crystal; symmetry; functional; remark; calculated Eg [eV]
potassium erbium telluride (KErTe2); R-3m, rhombohedral; HSE; 4f levels left out; 2.01